DFT results

B3LYP-D4/C-PCM with no outer waters gives aqueous [Sn(OH)3(H2O)3]⁺ (octahedral, singlet) a min. bond length (Sn-OH) of 1.993 Å, a longest Sn–O(hydroxo) distance of 2.007 Å, a r_min(Sn–O_water) of 2.226 Å and a longest Sn–OH2 bond length of 2.246 Å.
ωB97X-D3(BJ) gives gaseous SnMe3(OMe)⁺ (doublet, cation of: methoxotrimethyltin) a zero-point vibrational energy of 4.030 eV.
ωB97M(2)//PBE0-D3(BJ) predicts that gaseous Mn(iPrCp)2 (remark: a ground state's spin is unsure) has an energy of the sextet relative to the doublet of 118.3 kJ/mol.
r²SCAN-D4//PBE0-D3(BJ) gives the gas-phase reaction TeH(iBu) → TeH2 + Me2C=CH2 (remark: not checked against measurements) a reaction enthalpy change, ΔH_rxn (298 K) of 74.1 kJ mol⁻¹.